r2SCAN+rVV10 and r2SCAN gives BaHI [P4/nmm, No. 129] a position of the strongest infrared absorption band of 695 cm-1, an intensity of the strongest IR band of 2728 km/mol, a total IR intensity of 3963 km/mol and a maximum polar-mode LO frequency ω_LO of 914 cm-1. r2SCAN predicts that TaGaO4 [C2/m, No. 12] has a position of the strongest infrared absorption band of 513 cm-1, an intensity of the strongest IR band of 1069 km/mol, a total IR intensity of 6114 km/mol and a maximum polar-mode LO frequency ω_LO of 1029 cm-1. r2SCAN+rVV10 and r2SCAN predicts that GaInZnTeSe3 [P1, No. 1] has a position of the strongest infrared absorption band of 203 cm-1, an intensity of the strongest IR band of 280 km/mol, a total IR intensity of 1249 km/mol and a maximum polar-mode LO frequency ω_LO of 256 cm-1. r2SCAN+rVV10 and r2SCAN predicts that Sr(OH)2·H2O [Pmc21] has a position of the strongest infrared absorption band of 2875 cm-1, an intensity of the strongest IR band of 2401 km/mol, a total IR intensity of 6380 km/mol and a maximum polar-mode LO frequency ω_LO of 3778 cm-1. r2SCAN+rVV10 and r2SCAN gives SnPtSe4 [P2/m, No. 10] a position of the strongest infrared absorption band of 135 cm-1, an intensity of the strongest IR band of 224 km/mol, a total IR intensity of 908 km/mol and a maximum polar-mode LO frequency ω_LO of 235 cm-1. r2SCAN+U and HSE06 gives NiMgGe2O6 [C2/c, No. 15] a position of the strongest infrared absorption band of 740 cm-1, an intensity of the strongest IR band of 939 km/mol, a total IR intensity of 5686 km/mol and a maximum polar-mode LO frequency ω_LO of 890 cm-1. r2SCAN predicts that MoN2 [P63/mmc] has a position of the strongest infrared absorption band of 772 cm-1, an intensity of the strongest IR band of 18.2 km/mol, a total IR intensity of 32.1 km/mol and a maximum polar-mode LO frequency ω_LO of 774 cm-1. r2SCAN predicts that HoTeO3Cl [Pnma, No. 62] has a position of the strongest infrared absorption band of 657 cm-1, an intensity of the strongest IR band of 947 km/mol, a total IR intensity of 3502 km/mol and a maximum polar-mode LO frequency ω_LO of 851 cm-1. r2SCAN predicts that Sn2ZrO6 [P-31m, No. 162] has a position of the strongest infrared absorption band of 463 cm-1, an intensity of the strongest IR band of 3362 km/mol, a total IR intensity of 9431 km/mol and a maximum polar-mode LO frequency ω_LO of 712 cm-1. r2SCAN+U and PBEsol+U gives Fe4Sr4O11 [Cmmm, No. 65] a position of the strongest infrared absorption band of 240 cm-1, an intensity of the strongest IR band of 4067 km/mol, a total IR intensity of 21858 km/mol and a maximum polar-mode LO frequency ω_LO of 701 cm-1. r2SCAN gives GaCd2AgS4 [I-42m, No. 121] a position of the strongest infrared absorption band of 263 cm-1, an intensity of the strongest IR band of 900 km/mol, a total IR intensity of 2228 km/mol and a maximum polar-mode LO frequency ω_LO of 362 cm-1. r2SCAN gives SrO2 [C2/c, No. 15] a position of the strongest infrared absorption band of 242 cm-1, an intensity of the strongest IR band of 220 km/mol, a total IR intensity of 778 km/mol and a maximum polar-mode LO frequency ω_LO of 411 cm-1. r2SCAN+U and HSE06 predicts that Ge2MoO6 [C2/c, No. 15] has a position of the strongest infrared absorption band of 858 cm-1, an intensity of the strongest IR band of 1579 km/mol, a total IR intensity of 8522 km/mol and a maximum polar-mode LO frequency ω_LO of 1008 cm-1. r2SCAN predicts that Ca2MgS3 [P-3m1] has a position of the strongest infrared absorption band of 236 cm-1, an intensity of the strongest IR band of 1384 km/mol, a total IR intensity of 2946 km/mol and a maximum polar-mode LO frequency ω_LO of 368 cm-1. r2SCAN predicts that AgSbTeO6 [P-31c, No. 163] has a position of the strongest infrared absorption band of 533 cm-1, an intensity of the strongest IR band of 2383 km/mol, a total IR intensity of 4814 km/mol and a maximum polar-mode LO frequency ω_LO of 678 cm-1. r2SCAN gives Sc2SrO4 [Fd-3m, No. 227] a position of the strongest infrared absorption band of 240 cm-1, an intensity of the strongest IR band of 4805 km/mol, a total IR intensity of 6515 km/mol and a maximum polar-mode LO frequency ω_LO of 646 cm-1.